Task: estimate the transition-state theory on r2SCAN+rVV10 result for the reaction O-H* + Hf(NMe2)4 → O-Hf(NMe2)3* + HNMe2 (Hf(NMe2)4 = tetrakis(dimethylamido)hafnium) at a full inhibitor layer of butyl(dimethylamino)dimethylsilane (bound by SiMe2(nBu)(NMe2) + H* → SiC6H15* + C2H7N; 2.5 per nm²) on OH-terminated amorphous HfO2 (6.7 OH nm⁻²) (at a gas pressure of 10 Pa, in a 1.19 nm² simulation cell) (remark: not checked against measurements; a surface atom is drawn up, over an unknown barrier; an unconfirmed saddle; one patch of a glass that a learned potential made; with estimated vibrations).
Answer: log10 of the attempt frequency for reaction from the adsorbed state in s⁻¹ at 250 °C 9.9 and common logarithm of the forward reaction rate coefficient (per second, from the adsorbed state) at 250 °C -16.0

Q: What does transition-state theory on optB88-vdW//r2SCAN+rVV10 give for (ethylcyclopentadienyl)(pyrrolyl)ruthenium adsorbed on a full inhibitor layer of bis(dimethylamino)dimethylsilane (bound by SiMe2(NMe2)2 → SiC4H12N* + C2H6N*; 1.1 per nm²) on clean TiN (100) facet (at a gas pressure of 10 Pa, in a 1.78 nm² simulation cell) (remark: not checked against measurements; its electronic state is in doubt; with estimated vibrations)?
A: The log10 of the fractional coverage of physisorbed or chemisorbed intact molecules in equilibrium with the gas at 250 °C, not counting reactions is -7.1.

Task: estimate the r2SCAN+rVV10 result for the reaction [C4H9S]* + CoCp(CO)2 → C5H5* + [C4H9S]Co(CO)2 (CoCp(CO)2 = dicarbonyl(cyclopentadienyl)cobalt) at a full inhibitor layer of butanethiol (bound by BuSH → C4H9S* + ½ H2; 6.1 per nm²) on bare Cu(111) (1.48 nm² cell) (remark: not checked against measurements; an inhibitor lifts off the surface, over an unknown barrier; from a constrained structure, not a true saddle; its electronic state is in doubt).
Answer: ΔE‡ relative to the separated reactants 3.25 eV and activation energy Ea referenced to the adsorbed state 3.62 eV

Task: estimate the r2SCAN+rVV10 result for H2 adsorbed on a full inhibitor layer of ethanol (bound by EtOH + OH* → C2H5O* + H2O; 3.4 per nm²) on amorphous MoO3 with 4.1 OH per nm² (a model of molybdenum's native oxide) (1.46 nm² cell) (remark: one patch of a glass that a learned potential made).
Answer: Δμz of the cell on adsorption, with z along the outward normal and positive meaning positive end outward 0.00 e Å, ZPVE contribution to the adsorption energy 0.08 eV and harmonic adsorption entropy at 250 °C and 1 bar -92 J/(mol K)

Task: estimate the r2SCAN+rVV10 result for the reaction O-H* + SiCl4 → O-SiCl3* + HCl on OH-terminated amorphous Al2O3 (7.2 OH nm⁻²) (cell footprint 1.11 nm²) (remark: this method missed its lab check on barriers; a lower path may exist; an adduct forms first, over the path's highest saddle; one patch of a glass that a learned potential made; the slab has a lower form).
Answer: transition-state energy of an earlier step on adsorption (relative to the separated reactants) -0.45 eV

Q: What does r2SCAN+rVV10 give for the reaction Hf(NMe2)4 → Hf(NMe2)3* + NMe2* (Hf(NMe2)4 = tetrakis(dimethylamido)hafnium) at a full inhibitor layer of acetone (bound by acetone → C3H5O* + ½ H2; 4.7 per nm²) on bare W(110) (1.48 nm² cell) (remark: not checked against measurements; a structure isn't fully relaxed; from a constrained structure, not a true saddle)?
A: The ΔE‡ relative to the separated reactants is 2.72 eV, the activation energy Ea referenced to the adsorbed state is 3.53 eV and the ΔE‡ shift of the TS level by the inhibitor (inhibited − uninhibited, best site on each) is 6.30 eV.

Task: estimate the r2SCAN+rVV10 result for the reaction Ru(tmm)(CO)3 → Ru(tmm)(CO)2* + CO (Ru(tmm)(CO)3 = tricarbonyl(trimethylenemethane)ruthenium) at a full inhibitor layer of pinacolborane (bound by HBpin + H* → BC6H12O2* + H2; 1.7 per nm²), less one molecule per cell, on amorphous Si3N4 surface with 4.3 NH2 nm⁻² and 4.3 NH nm⁻² (cell footprint 1.16 nm²) (remark: not checked against measurements; an unconfirmed saddle; its edge-sharing tetrahedra may be unusually reactive; one patch of a glass that a learned potential made; the slab has a lower form).
Answer: ΔE‡ relative to the separated reactants 0.91 eV, activation energy Ea referenced to the adsorbed state 1.70 eV and ΔE‡ shift of the TS level by the inhibitor (inhibited − uninhibited, best site on each) -0.01 eV

Task: estimate the optB88-vdW//r2SCAN+rVV10 result for the reaction O-[C3H9Si]* + HfCl4 → O-HfCl3* + [C3H9Si]Cl at a full inhibitor layer of (dimethylamino)trimethylsilane (bound by SiMe3(NMe2) + H* → SiC3H9* + C2H7N; 2.8 per nm²), less one molecule per cell, on hydroxylated w-ZnO(0001) with 5.6 bridging OH nm⁻² (cell footprint 1.44 nm²) (remark: not checked against measurements; an unconfirmed saddle; the polar slab has an unscreened field).
Answer: ΔE‡ relative to the separated reactants -1.04 eV and activation energy Ea referenced to the adsorbed state 2.40 eV

Q: What does transition-state theory on ωB97M-V//r2SCAN+rVV10 give for the reaction O-H* + Cu(hfac)2 → O-Cu(hfac)* + Hhfac (Cu(hfac)2 = bis(hexafluoroacetylacetonato)copper) on OH-terminated amorphous SiO2 (4.1 OH nm⁻²) (at a gas pressure of 10 Pa, in a 2.90 nm² simulation cell) (remark: r2SCAN+rVV10 missed its lab check on sticking probabilities; one patch of a glass that a learned potential made; the slab has a lower form)?
A: The log10(r_net / s⁻¹) per site at 150 °C, competing reactions neglected is 0.2, the log10(r_net / s⁻¹) per site at 250 °C, competing reactions neglected is 1.1, the log10(r_net / s⁻¹) per site at 350 °C, competing reactions neglected is 0.5 and the log10(r_net / s⁻¹) per site at 450 °C, competing reactions neglected is 0.0.

Task: estimate the r2SCAN+rVV10 result for the reaction [C5H14NSi]* + CoCp(CO)2 → C5H5* + [C5H14NSi]Co(CO)2* (CoCp(CO)2 = dicarbonyl(cyclopentadienyl)cobalt) at a full inhibitor layer of (dimethylamino)trimethylsilane (bound by SiMe3(NMe2) → SiC5H14N* + ½ H2; 2.0 per nm²), less one molecule per cell, on clean (0001) surface of cobalt (cell footprint 1.47 nm²) (remark: not checked against measurements).
Answer: reaction energy before product desorption, relative to the separated reactants -2.12 eV

Q: What does transition-state theory on optB88-vdW//r2SCAN+rVV10 give for bis(ethylcyclopentadienyl)ruthenium adsorbed on a full inhibitor layer of butylsilane (bound by SiH3(nBu) → SiC4H10* + H2; 6.3 per nm²), less one molecule per cell, on clean (0001) surface of ruthenium (at a gas pressure of 10 Pa, in a 1.57 nm² simulation cell) (remark: not checked against measurements; the reference layer relaxed to a lower form; with estimated vibrations)?
A: The log10 of the fractional coverage of physisorbed or chemisorbed intact molecules in equilibrium with the gas at 250 °C, not counting reactions is -6.8.

Task: estimate the transition-state theory on optB88-vdW//r2SCAN+rVV10 result for the reaction Ge-H* + MoO2Cl2 → Ge-(MoO2Cl2·H)* on Si0.5Ge0.5(100)-(2×1) with the dangling bond of each dimer atom saturated by one H (at a gas pressure of 10 Pa, in a 1.22 nm² simulation cell) (remark: r2SCAN+rVV10 missed its lab check on sticking probabilities; one random arrangement of the alloy; with estimated vibrations).
Answer: common logarithm of the forward reaction rate coefficient (per second, from the adsorbed state) at 250 °C 3.7

Task: estimate the transition-state theory on optB88-vdW//r2SCAN+rVV10 result for the reaction Ru(C6H6)(chd) → Ru(C6H6)* + chd* (Ru(C6H6)(chd) = (benzene)(1,3-cyclohexadiene)ruthenium) on bare C54-TiSi2(001) (1.57 nm² cell, gas at 10 Pa) (remark: r2SCAN+rVV10 missed its lab check on sticking probabilities; from a constrained structure, not a true saddle; its electronic state is in doubt; other bonds change too; the adsorbed molecule has a nearly broken bond; the slab has a lower form; with estimated vibrations).
Answer: log10(r_net / s⁻¹) per site at 150 °C, competing reactions neglected 4.2, log10(r_net / s⁻¹) per site at 250 °C, competing reactions neglected 4.2, log10(r_net / s⁻¹) per site at 350 °C, competing reactions neglected 4.1 and log10(r_net / s⁻¹) per site at 450 °C, competing reactions neglected 4.1

Q: What does transition-state theory on HSE06-D3(BJ)//r2SCAN+rVV10 give for the reaction MoO2(acac)* + H2 → MoHO2* + Hacac on amorphous WO3 with 4.1 OH per nm² (a model of tungsten's native oxide), carrying the product of MoO2(acac)2 → MoO2(acac)* + acac* (at a gas pressure of 10 Pa, in a 1.46 nm² simulation cell) (remark: not checked against measurements; a structure isn't fully relaxed; one patch of a glass that a learned potential made; the precursor's own reaction is doubtful)?
A: The log10(r_net / s⁻¹) per site at 150 °C, competing reactions neglected is -9.8, the log10(r_net / s⁻¹) per site at 250 °C, competing reactions neglected is -7.4, the log10(r_net / s⁻¹) per site at 350 °C, competing reactions neglected is -5.9 and the log10(r_net / s⁻¹) per site at 450 °C, competing reactions neglected is -4.7.

Task: estimate the r2SCAN+rVV10 result for the reaction O-H* + Mo(C6H6)2 → O-Mo(C6H6)(C6H6·H)* on OH-terminated amorphous TiO2 (4.1 OH nm⁻²) (cell footprint 1.46 nm²) (remark: this method missed its lab check on barriers; a lower path may exist; a structure isn't fully relaxed; one patch of a glass that a learned potential made; the path was followed in a higher electronic state).
Answer: ΔE‡ relative to the separated reactants 0.32 eV

Q: What does optB88-vdW//r2SCAN+rVV10 give for the reaction O-[C5H13O2Si]* + MoCl5 → O-MoCl4* + [C5H13O2Si]Cl* at a full inhibitor layer of trimethoxy(propyl)silane (bound by Si(nPr)(OMe)3 + H* → SiC5H13O2* + CH4O; 2.3 per nm²), less one molecule per cell, on monoclinic ZrO2(-111), hydroxylated (4.5 bridging OH per nm²) (cell footprint 1.33 nm²) (remark: not checked against measurements; an unconfirmed saddle; other bonds change too)?
A: The ΔE‡ relative to the separated reactants is -0.85 eV and the activation energy Ea referenced to the adsorbed state is 0.74 eV.

Task: estimate the transition-state theory on optB88-vdW//r2SCAN+rVV10 result for the reaction Ru(EtCp)2 → C14H17Ru* + H* (by C-H scission; Ru(EtCp)2 = bis(ethylcyclopentadienyl)ruthenium) at a full inhibitor layer of acetylacetone (enol) (bound by Hacac + OH* → C5H7O2* + H2O; 2.5 per nm²), less one molecule per cell, on disordered RuO2 on Ru(0001) with an OH density of 3.8 nm⁻² (ruthenium native-oxide model) (at a gas pressure of 10 Pa, in a 1.57 nm² simulation cell) (remark: not checked against measurements; its electronic state is in doubt; one patch of a glass that a learned potential made; the product can fall back, so it assumes a further step that takes 1 s; with estimated vibrations).
Answer: log10(r_net / s⁻¹) per site at 150 °C, competing reactions neglected -12.5, log10(r_net / s⁻¹) per site at 250 °C, competing reactions neglected -10.6 and log10(r_net / s⁻¹) per site at 350 °C, competing reactions neglected -11.1

Q: What does transition-state theory on rev-vdW-DF2//r2SCAN+rVV10 give for MoCl5 adsorbed on a full inhibitor layer of (dimethylamino)trimethylsilane (bound by SiMe3(NMe2) → SiC3H9* + C2H6N*; 1.1 per nm²), less one molecule per cell, on Mo(110) with a (2×1) array of threefold-coordinated O adatoms at a coverage of 0.5 ML (cell footprint 1.82 nm²) (remark: not checked against measurements; with estimated vibrations)?
A: The kB T² d ln k_des/dT for molecular desorption at 400 °C is 2.15 eV, the log10 of the rate coefficient for molecular desorption in s⁻¹ at 250 °C is -3.1, the log10 of the rate coefficient for molecular desorption in s⁻¹ at 400 °C is 1.6 and the log10 of the rate coefficient for molecular desorption in s⁻¹ at 550 °C is 4.5.